Simulation summary

[rev-vdW-DF2 on r²SCAN+rVV10 geometries] a-La2Si2O7, reaction La-O + CH3OH → La-OCH3 + H-O of one molecule with one La-O bond, for the bond that gave the lowest TS in the search (remark: barely checked against measurements; a learned potential made the glass; probably about 0.2 eV too low, to judge by coupled cluster on molecules; the search is unsure in glasses with a metal; the molecule may have easier ways to react): E_act with respect to the molecule's most favorable state next to the bond = 0.40 eV
[DD-RSH-CAM] cubic SrTiO3 [Pm-3m], interstitial Cr (remark: a lower state may be missing; less sure for a partly filled d or f shell; this method missed its lab check): (2+/0) charge transition level above the VBM = 3.94 eV, (2+/0) charge transition level below the CBM = 0.33 eV
[LAK on r²SCAN geometries] gallium zinc oxide (amorphous, 1 Ga per 1 Zn), Zn atom (bonded to 3 O; to 4 O without the defect; 1.89 Å from the defect) at an O vacancy (charge 0; the missing O was bonded to 1 Ga and 3 Zn; nearest metals Zn at 1.6 Å, Zn at 1.6 Å, Zn at 1.9 Å, Ga at 2.2 Å and Ga at 3.2 Å) (remark: such values missed their lab check; a learned potential made the glass): ⁶⁷Zn NMR quadrupolar coupling parameter C_Q = 7.3 MHz
[CCSD(T)//ωB97X-D3(BJ)] gas-phase oxidative addition of HF to Rh(acac) to give RhH(acac)F, acac: acetylacetonate (remark: the same calculation in ωB97M-V missed its lab check on transition metals' reaction enthalpies; a ground state's spin is unsure): reaction enthalpy ΔHr (298 K) = -94.8 kJ/mol
[ωB97M-V/C-PCM//B3LYP-D4] Hf–O bond cleavage in Hf(OH)3-OHf(OH)3 (a cluster model of HfO2) by HF in aqueous solution, with 4 extra explicit water molecules and 1 M etchant, route where the new group first attaches to the metal (remark: this method missed its lab check; the change with temperature is unreliable; the metal has fewer neighbors than in many solids, so may react far more easily than its film; the metal may hold too few waters; ωB97M-V's barriers on metals are below measured ones; forms with a further bridge, which can be much lower, were left out): decadic logarithm of the Eyring–Polanyi rate per bond in s⁻¹ at 80 °C with etchant at 1 mol dm⁻³ = 2.9
[TASK] N vacancy plus H close to the interface between SiO2 and a polar face of GaN, 5.9 Å into the GaN from its (000-1) nitrogen-face interface with SiO2 (interface 2) (remark: one site in one model; a metastable level in HSE06; the same calculation in HSE06 missed its lab check): ε(+1/0) − E_VBM, GaN = 1.55 eV
[r²SCAN+rVV10] β-Ga2O3(010) covered by 5.8 terminal OH and 5.8 bridging OH groups per nm², etch step *Ga + *OH + HF(g) + H2O(g) → *Ga-F + H2O(g) + H2O(g) (HF turning OH into H2O, with H2O as the proton's relay), 1.37 nm² supercell (remark: the saddle covers only a later part of the step): TS imaginary frequency (lower bound) = 290 1/cm
[PBEsol ΔSCF on r²SCAN+rVV10 geometries] bare Cu(111), C atom (bonded to O and Ni, and to Cu of the surface; one of 3 alike) of intact adsorbed Ni(CO)4, coverage 1.14 per nm² (remark: not checked against measurements): C 1s BE shift (adsorbate-free surface WF added, ref. C bound to O and Ni in Ni(CO)4 gas) = -2.98 eV
[GGA-PBEsol] hydroxylated m-HfO2(-111) with 2.3 terminal and 2.3 bridging OH groups per nm², band of the bend of OH bonded to Hf (one mode per cell) at the reacting site before the step O-H* + TaCl5 → O-TaCl4* + HCl, 1.3 nm² supercell (remark: not checked against measurements; rough, from few k-points): infrared intensity per cell, sum of the two in-plane polarizations = 75 km/mol
[r²SCAN+rVV10] Sn(NMe2)4 adsorbed on bare GaN(10-10), molecular adsorption, coverage 1.01 nm⁻²: surface deformation energy = 0.87 eV, deformation energy of the adsorbate = 2.47 eV, interaction energy of the strained adsorbate and surface in the distortion/interaction analysis = -8.09 eV, nonlocal dispersion contribution to the adsorption energy = -1.10 eV
[RPBE on r²SCAN geometries] TaN [P-6m2], Au at an interstitial site (remark: not checked against measurements; it pushes an atom of N off its site): Au defect formation energy (reference: elemental bulk Au) = 13.11 eV
[r²SCAN on rescaled PBEsol geometries] Ni [Fm-3m], freestanding 0.49 nm (110) film, at 300 K, for charge transport in the [1-10] direction in a slab of 4 atomic planes (remark: not checked against measurements): Sharvin conductance per unit width with EF shifted by -0.2 eV = 9.23 G₀/nm, Sharvin conductance per unit width with EF shifted by -0.1 eV = 9.49 G₀/nm, Sharvin conductance per unit width with EF shifted by +0.1 eV = 9.40 G₀/nm, Sharvin conductance per unit width with EF shifted by +0.2 eV = 9.24 G₀/nm
[r²SCAN] tetragonal BaTiO3, Rh at the Ba position (remark: the perfect host is probably unstable at 0 K): nearest-neighbour distance dNN of Rh (neighbour: O), charge +3 = 1.92 angstrom, Rh displacement from the ideal lattice site, charge state +3 = 1.04 angstrom, nearest-neighbour distance dNN of Rh (neighbour: O), charge +2 = 1.91 angstrom, Rh displacement from the ideal lattice site, charge state +2 = 1.02 angstrom, nearest-neighbour distance dNN of Rh (neighbour: O), charge +1 = 1.92 angstrom, Rh displacement from the ideal lattice site, charge state +1 = 1.01 angstrom
[ωB97X-V] transition state for gas-phase ligand exchange between WO(CH3)F3 and Al(CH3)3 to give WO(CH3)2F2 and Al(CH3)2F, singlet reaction channel: d(Al–F) of the forming bond = 1.73 angstrom, Mayer bond order between the bond-forming Al and F atoms = 0.78
[TASK] V_Ga near the Al2O3/In0.5Ga0.5As(001) interface with As termination, 8.3 Å into the In0.5Ga0.5As from interface 1, the upper As-terminated (001) face of In0.5Ga0.5As against Al2O3, site bonded to 4 As (remark: one site in one model; the defect moves or rebonds away from this site; not converged with the cell's size; a broken-symmetry spin state; the same calculation in HSE06 missed its lab check): effective electron correlation energy, U_eff, of the defect in charge state 0 = -0.32 eV, effective electron correlation energy, U_eff, of the defect in charge state -1 = -0.36 eV
[transition-state theory on PBEsol with r²SCAN+rVV10's prefactor] a single Si adatom on monolayer MoTe2 (remark: the same calculation in r2SCAN+rVV10 missed its lab check on barriers; assumes that the spin changes freely along the path; functionals disagree on its spin; only a scale, as the barrier is under 3 kT): jump rate per path along the easiest diffusion direction at 250 °C = 5.7e+10 s⁻¹, jump rate per path along the easiest diffusion direction at 400 °C = 9.8e+10 s⁻¹
[r²SCAN ΔSCF on r²SCAN+rVV10 geometries] NH2/NH-terminated β-Si3N4(0001) with 6.0 NH2 nm⁻² and 6.0 NH nm⁻², C atom (in a molecule with no bond to the surface; bonded to 3 H and C; one of 3 alike) of intact adsorbed (3-aminopropyl)triethoxysilane, at a coverage of 0.67/nm² (remark: its lab check passed, but had no case like this): C 1s binding energy (referenced to the vacuum level of the adsorbate-free surface, calibrated to one measured line) = 289.49 eV
[HSE06-D3(BJ) on r²SCAN+rVV10 geometries] bilayer of GaSe-type GaInSe2 (Se-In-Ga-Se from the bottom) on SnSe2 in AbC CaaC stacking, stacking notation starts at the bottom, capitals mark anions, common in-plane lattice imposed on the layers (remark: not checked against measurements; sensitive to the layer spacing, which this method didn't relax): energy relative to AbC AbbA stacking = 128.44 meV per unit cell
[LC-ωPBE-D3(BJ)/SMD//B3LYP-D4] H2F3⁻ attack on Si(OH)2F-OH in aqueous solution with Si–O bond cleavage, 3 additional explicit H₂O, etchant at 1 mol L⁻¹, associative reaction path (remark: this method missed its lab check): overall free-energy barrier ΔG‡ (25 °C, largest climb from the reactants or any earlier minimum) = 39.1 kJ/mol, decadic logarithm of the Eyring–Polanyi rate per bond in s⁻¹ at 25 °C with etchant at 1 mol dm⁻³ = 5.9
[GGA-PBEsol] Fe_6 cluster on an h-BN monolayer, not reacted with the substrate (remark: the same calculation in r2SCAN+rVV10 missed its lab check): energy of the heaped or upright form relative to the flat-lying form = -1.82 eV
[GGA-PBEsol] OH-terminated amorphous InGaZnO4 (6.9 OH nm⁻²), band of the Hf-O stretch of O bonded to Hf and two Zn (mixed with the symmetric Zn-O stretch of O bonded to Hf and two Zn; one mode per cell) at the reacting site after the step O-H* + O-HfCl3* → (O)2HfCl2* + HCl (earlier: HfCl4 binds at O-H and loses Cl as HCl), 1.2 nm² supercell (remark: such values missed their lab check in r2SCAN+rVV10; one small patch, and a learned potential made the glass; the product may have lower forms): ω_harm = 692 1/cm
[r²SCAN on HSE06 geometries] zircon-type ZrSiO4, La at the Zr position adjacent to La at the Zr position, charge +2, spin 2, about C2 symmetry, nucleus: O with 1 Si at 1.67 Å and 2 Zr at 2.24 to 2.32 Å, 5.67 Å from the atom with the most spin, mean of 2 alike (remark: the defect's images may have set the spin's place): electric quadrupole interaction constant eQV_zz/h of O-17 = -4.48 MHz, Voronoi spin population of the atom = 0.375 electrons
[r²SCAN+rVV10] otherwise hydrogen-terminated Si(111) surface, band of the wag of BH2 bonded to Si (one mode per cell) at the reacting site after the step BH3(g) → BH2* + H* (at two neighbouring top atoms (bare Si and bare Si)), 1.2 nm² supercell (remark: not checked against measurements; the product may have lower forms): IIR per cell (E ⊥ surface) = 3.3 km/mol
[RPBE//rev-vdW-DF2] O2 on the (111) surface of iridium precovered with 7.8 CO species per nm², 1.03 nm² surface supercell (remark: the same calculation in rev-vdW-DF2 missed its lab check on clean surfaces): adsorption energy, with more negative values meaning stronger binding = -0.27 eV, change in E_ads with respect to the pristine surface (positive = less strongly bound) = 0.60 eV
[TASK on r²SCAN geometries] cubic SrTiO3 (Pm-3m) with Sb on 3.7% of the Ti sites (6.2×10²⁰ cm⁻³), periodic array of neutral dopants, at the undoped r2SCAN lattice, no spin-orbit coupling (remark: not checked against measurements; forms that distort the whole host were lower): electron Fermi energy (EF − Ec) from the unperturbed host band structure at the same carrier concentration = 0.102 eV, density of states at EF with the host bands unperturbed and EF shifted to give the same electron concentration = 1e+22 per eV per cm³
[G0W0@ωB97X-D3(BJ)//ωB97X-D3(BJ)] gaseous GaMe3(AsH3), name: (arsine)trimethylgallium (remark: not checked against measurements): ionization energy of occupied level 8, counted from the highest, degenerate levels grouped = 21.4 eV, ionization energy of occupied level 9, counted from the highest, degenerate levels grouped = 21.7 eV, ionization energy of occupied level 10, counted from the highest, degenerate levels grouped = 24.6 eV
[GGA-PBEsol] AlAs, diffusion of the Ga(Al)-Va(Al) complex, path: the lowest for long-range travel, charge -3 (remark: a rival form or path lies close; not checked against measurements): pressure derivative of the migration barrier, dE_m/dP = 0.3 Å³, rate of change of the diffusion barrier with equibiaxial tensile strain in the (001) plane, lowest value over orientations = -39 meV/%, dE_m/dε for in-plane biaxial strain, (001) plane (ε > 0 in tension, max. over orientations) = 75 meV/%, minimum strain derivative of the migration barrier over orientations, uniaxial stress along [110] (tensile strain positive) = -23 meV/%, max. dE_m/dε over orientations (uniaxial stress ∥ [110], tensile ε > 0) = 46 meV/%
[ωB97X-D3(BJ)] initial complex of TiHBr3 with BH3 on the gas-phase ligand-exchange pathway to TiH2Br2 + BH2Br, spin singlet: d(B–Br) for the bond formed by the reaction = 3.62 angstrom, Mayer bond order (MBO) of the B–Br bond created during the reaction = 0.00
[DFT-LDA] bilayer of WSiGeN4 (N-Ge-N-W-N-Si-N from the bottom) on MoSi2N4 midway between AbBcBbA BaAcAaB and AbBcBbA CbBaBbC stacking, stacking notation starts at the bottom, capitals mark anions, common in-plane lattice imposed on the layers (remark: not checked against measurements): total energy minus that of the AbBcBbA BaAcAaB stacking = 32.06 meV per unit cell, vertical distance between the nearest atomic planes of adjacent layers = 3.040 angstrom, potential step (top vacuum minus bottom vacuum) = 549.2 mV
[ωB97M-V/SMD//B3LYP-D4] third saddle point on the path for oxidation of the In-P bond of the In(OH)2(H2O)-PH2 cluster (InP model) by H2O2 in water, 1 further explicit water, etchant at 1 mol/L, multistep oxidation; at this point: 2 H transfers: Wiberg bond order (WBO) of the indium–phosphorus bond to the leaving group = 0.60, intrinsic atomic orbital (IAO) charge on the In center = 1.42 e, leaving P atom charge (IAO) = 0.79 e
[r²SCAN+rVV10] HfO2 in the antipolar orthorhombic Pbca structure with a non-compensated O vacancy content of 3.12% (per O site), lattice-matched to the (111) plane of the polar phase at 0% biaxial strain, in its own lowest-energy orientation, Hf32O62 supercell: effective coordination number (ECN) of Hf = 6.6, average length of bonds to Hf = 2.132 angstrom, effective coordination number (ECN) of O = 3.4, average length of bonds to O = 2.130 angstrom
[r²SCAN+rVV10] interstitial H atom close to the interface of amorphous Al2O3 with single-layer WSe2, depth 0.4 Å in 1L-WSe2 (from interface 2), 1 O neighbours at q = +1, 1 Al neighbours at q = -1 (remark: one site in one model; one charge is only metastable; includes a wider rearrangement of the stack; not converged with the cell's size; a charge may be bound only by the small cell; the same calculation in HSE06 missed its lab check): ε(0/-1) − E_VBM (monolayer WSe2) = -0.06 eV